DFT results

formula	symmetry	system	functional	remark	result
CoCu	Pm-3m	10 GPa	r²SCAN+rVV10	-	near-Fermi-level density of states (DOS, window half-width ≈ 0.2 eV) 0.800 states/eV per atom; ⟨vF⟩ 3.948 10⁵ m/s; spin polarization near EF -63.29 %; maximum spin magnetic moment on a single atom 1.739 Bohr magnetons
AuCu2GaS4	I-42m	-	DFT-PBEsol	-	near-Fermi-level density of states (DOS, window half-width ≈ 0.2 eV) 0.631 states/eV per atom
Au7Cu	I4/mmm	-	vdW-DF3-opt2	doubtful	near-Fermi-level density of states (DOS, window half-width ≈ 0.2 eV) 0.261 states/eV per atom
Nb2GeSe2	R-3m	-1.2% uniaxial strain along [1-100]	OFR2	-	near-Fermi-level density of states (DOS, window half-width ≈ 0.2 eV) 0.532 states/eV per atom
Au3Pd	I4/mmm	constrained to the Au3Cu lattice	DFT-r2SCAN	-	near-Fermi-level density of states (DOS, window half-width ≈ 0.2 eV) 0.292 states/eV per atom; Voigt–Reuss–Hill shear modulus 38.08 GPa; aggregate Young's modulus Y (VRH) 107.5 GPa; single-crystal elastic constant C11 231.3 GPa; single-crystal elastic constant C12 191.4 GPa; single-crystal elastic constant C13 187.2 GPa
Ta4SnC2Se	P-6m2	-	mBEEF	-	near-Fermi-level density of states (DOS, window half-width ≈ 0.2 eV) 0.363 states/eV per atom
Sr5Ba	P4/mmm	-	DFT-HSE06	-	near-Fermi-level density of states (DOS, window half-width ≈ 0.2 eV) 0.987 states/eV per atom
LaAu4Al3	P4/mmm	constrained to the LaAu4Ga3 lattice	DFT-r2SCAN	doubtful	near-Fermi-level density of states (DOS, window half-width ≈ 0.2 eV) 0.492 states/eV per atom